{"formula": "CaMg2Ga4", "sg": "I4/mmm, No. 139", "xc": "DFT (PBEsol)", "N(E) within ~0.2 eV of EF [states/eV per atom]": 0.458}
{"formula": "TaIrPdNi", "sg": "I-4m2, No. 119", "xc": "r2SCAN+rVV10", "N(E) within ~0.2 eV of EF [states/eV per atom]": 0.639, "⟨vF⟩ [10⁵ m/s]": 3.418}